Simulation summary

| Formula | Space group | System | Method | Remark | Result |
|---|---|---|---|---|---|
| hexagonal ZrCo<sub>6</sub>Ge<sub>4</sub>Si<sub>2</sub> | P-6m2 | +3% equibiaxial strain in (0001) | DFT (r2SCAN) | - | average DOS within approximately ±0.4 eV of the Fermi level 0.580 states/eV per atom; strain-induced change in total energy 22.60 meV atom⁻¹; ⟨σ<sub>∥</sub>⟩ (tension positive) 9.277 GPa |
| GaFe | Pm-3m | - | GAM | doubtful: it relaxed to a cell whose proportions differ from the given one's by over 8% | average DOS within approximately ±0.4 eV of the Fermi level 1.051 states/eV per atom; electron spin polarization in an energy window around E<sub>F</sub> -74.12 %; maximum atom-resolved spin moment 2.439 Bohr magnetons; E<sub>MAE</sub> (easy axis > 0) -0.123 meV atom⁻¹; K<sub>MCA</sub> (> 0 for an easy axis) -1.504 MJ/m³; orbital magnetic moment of the most magnetic element 0.078 Bohr magnetons |
| Rh2Pt4In7Sn | Pm | +1.6% uniaxial strain along [100] | HSE12 | - | average DOS within approximately ±0.4 eV of the Fermi level 0.376 states/eV per atom |
| hexagonal Zr<sub>4</sub>MoN<sub>3</sub> | P6<sub>3</sub>/mmc | - | AM05+SOC | - | average DOS within approximately ±0.4 eV of the Fermi level 0.615 states/eV per atom |
| tetragonal Fe<sub>3</sub>CoNi<sub>12</sub> | P4/mmm | - | optB88-vdW | - | average DOS within approximately ±0.4 eV of the Fermi level 1.074 states/eV per atom; electron spin polarization in an energy window around E<sub>F</sub> -65.44 %; maximum atom-resolved spin moment 2.812 Bohr magnetons |
| tetragonal Pd<sub>4</sub>Co<sub>4</sub>Si<sub>3</sub>Ge | I4mm | - | HISS | doubtful: a missing or small moment may come from starting with too little spin, or none | average DOS within approximately ±0.4 eV of the Fermi level 0.349 states/eV per atom |
| monoclinic Y<sub>4</sub>CuO<sub>7</sub> | C2/m | - | LDA+U | - | average DOS within approximately ±0.4 eV of the Fermi level 0.067 states/eV per atom |
| W2Pt2S6TeSe | Cm | - | mTASK | - | average DOS within approximately ±0.4 eV of the Fermi level 0.265 states/eV per atom |